{"formula": "KTe4Y3 (01-18)", "sg": "R-3m, No. 166", "xc": "r2SCAN+rVV10", "workfunction [eV]": 3.1}
{"formula": "BPd6Y2 (21-31)", "sg": "R-3m, No. 166", "xc": "DFT-r2SCAN", "workfunction [eV]": 4.3}
{"formula": "MgMo2Si2 (310)", "sg": "P4/mbm, No. 127", "xc": "DFT-r2SCAN", "workfunction [eV]": 4.2}
{"formula": "GeSiZr (107)", "sg": "I41/amd, No. 141", "xc": "DFT-r2SCAN", "workfunction [eV]": 4.2}
{"formula": "AcAs2Ni2 (105)", "sg": "I4/mmm, No. 139", "case": "NM calculation", "xc": "DFT-r2SCAN", "workfunction [eV]": 3.1}
{"formula": "CsCa3O", "sg": "P4/nmm", "case": "(113) surface", "xc": "DFT-r2SCAN", "workfunction [eV]": 2.2}
{"formula": "CuLaSb2 (103)", "sg": "I4/mmm, No. 139", "xc": "DFT-r2SCAN", "workfunction [eV]": 4.5}
{"formula": "BeSi4Te (11-20)", "sg": "P3m1, No. 156", "xc": "r2SCAN+rVV10", "workfunction [eV]": 4.4}
{"formula": "U2Co3Be", "sg": "P63/mmc", "case": "(10-10) surface, no spin", "xc": "DFT-PBEsol", "workfunction [eV]": 3.8}
{"formula": "PbLa2Sb2Te3", "sg": "P4/nmm", "case": "(001) surface", "xc": "r2SCAN+rVV10", "workfunction [eV]": 4.2}
{"formula": "Ba2O (100)", "sg": "P4/nmm, No. 129", "xc": "r2SCAN+rVV10", "workfunction [eV]": 2.2}
{"formula": "Ge3LuSc2 (010)", "sg": "Cmcm, No. 63", "xc": "DFT-r2SCAN", "workfunction [eV]": 2.7}
{"formula": "Al7MnTa4 (11-23)", "sg": "R-3m, No. 166", "xc": "DFT-r2SCAN", "workfunction [eV]": 4.3}
{"formula": "Co2OsGe2As4", "sg": "P21/c", "case": "(010) surface, no spin", "xc": "DFT-r2SCAN", "workfunction [eV]": 4.7}
{"formula": "GeSiY2 (001)", "sg": "P21/m, No. 11", "xc": "DFT-r2SCAN", "workfunction [eV]": 2.4}
{"formula": "Ir2ZnZr (001)", "sg": "P4/mmm, No. 123", "xc": "DFT-r2SCAN", "workfunction [eV]": 3.0}
{"formula": "FeNiP (001)", "sg": "Pnma, No. 62", "xc": "DFT-r2SCAN", "workfunction [eV]": 4.5}
{"formula": "CoRu3 (10-11)", "sg": "P63/mmc, No. 194", "xc": "DFT-r2SCAN", "workfunction [eV]": 4.7}
{"formula": "GaGeNi4 (120)", "sg": "Pmn21, No. 31", "case": "NM calculation", "xc": "DFT-r2SCAN", "workfunction [eV]": 4.8}
{"formula": "Mo4Ta3W5 (111)", "sg": "C2/m, No. 12", "xc": "DFT-r2SCAN", "workfunction [eV]": 4.3}
{"formula": "Ca5AlSiSb", "sg": "Ima2", "case": "(210) surface", "xc": "DFT-r2SCAN", "workfunction [eV]": 3.1}
{"formula": "Magnéli phase O15Ti8 (1-11)", "xc": "DFT-r2SCAN", "workfunction [eV]": 4.5}
{"formula": "Na3Ta8N12", "sg": "C2/m", "case": "(101) surface", "xc": "DFT-r2SCAN", "workfunction [eV]": 2.9}
{"formula": "FeCoB", "sg": "P4/mbm", "case": "(201) surface", "xc": "DFT-r2SCAN", "workfunction [eV]": 4.4}
{"formula": "fcc calcium (111)", "sg": "Fm-3m, No. 225", "measured": "Ca (Fm-3m): work function = 2.86 eV (average of handbook values)", "xc": "DFT-r2SCAN", "workfunction [eV]": 3.0}
{"formula": "FeTa2N3", "sg": "P63/mmc", "case": "(0001) surface", "xc": "DFT-r2SCAN", "workfunction [eV]": 3.5}
{"formula": "NaCl-type manganese mononitride (110)", "xc": "DFT-r2SCAN", "workfunction [eV]": 3.9}
{"formula": "SnGe8", "sg": "P-3", "case": "(11-20) surface", "xc": "r2SCAN+rVV10", "workfunction [eV]": 4.5}
{"formula": "BGa3Nb2Zr3 (0001)", "sg": "P63/mcm, No. 193", "xc": "DFT-r2SCAN", "workfunction [eV]": 3.8}
{"formula": "Zr2MnGe2", "sg": "P4/mbm", "case": "(310) surface", "xc": "DFT-r2SCAN", "workfunction [eV]": 3.9}
{"formula": "La7Rh6 (12-31)", "sg": "P63/m, No. 176", "xc": "DFT-r2SCAN", "workfunction [eV]": 2.9}
{"formula": "MgRu2Zr (311)", "sg": "Fm-3m, No. 225", "xc": "DFT-r2SCAN", "workfunction [eV]": 3.6}